## sulfur substituting for ruthenium at the Σ7 (321)[$\bar{1}$11] symmetric tilt grain boundary in CsCl-type RuAl, solute at its minimum-energy site, area per solute 1.00 nm²
r²SCAN results
distance from the S solute to the nearest Ru atom: 2.33 angstrom
distance from the S solute to the nearest Al atom: 2.43 angstrom
QTAIM charge of the S solute: -1.28 e
Voronoi cell volume of the S solute: 16.0 Å^3

## gallium mononitride, F–vacancy complex (FN–VGa), charge +2, spin 3/2, about Cs symmetry, nucleus: Ga with 4 N at 1.93 to 1.94 Å, 1.93 Å from the atom with the most spin
HSE06 results
remark: a state with opposed spins is lower; the ground state is unsure
⁶⁹Ga quadrupolar coupling constant C$_{Q}$: 7.70 MHz
η$_{EFG}$: 0.83
local spin population from Voronoi analysis: -0.004 electrons
atomic s spin population ρ$_{s}$ (PAW sphere): -0.006 electrons
p-orbital spin population in the atom's PAW sphere: -0.011 electrons
d-orbital spin population in the atom's PAW sphere: 0.010 electrons

## copper [#225], kink in a close-packed, triangular-microfaceted step of type B bounding the (111) terrace, using the kinked (9 11 5) surface without reconstruction, kink separation 6.3 Å, terraces of width 7.3 Å
LDA on rescaled PBEsol geometries results
remark: the same calculation in r2SCAN+rVV10 missed its lab check; not converged with the slab's thickness or the k-mesh
E$_{kink}$: 165 meV
inverse linear density of thermal kinks estimated at 25 °C with no kink–kink interaction: 78 nm
inverse linear density of thermal kinks estimated at 200 °C with no kink–kink interaction: 7.5 nm
inverse linear density of thermal kinks estimated at 400 °C with no kink–kink interaction: 2.4 nm

## gas-phase electron-impact dissociative ionization LiBr + e⁻ → Br⁺ + Li + 2e⁻
r2SCAN-D4//ωB97X-D3(BJ) results
remark: not checked against measurements
thermochemical reaction threshold ΔE(0 K): 15.99 eV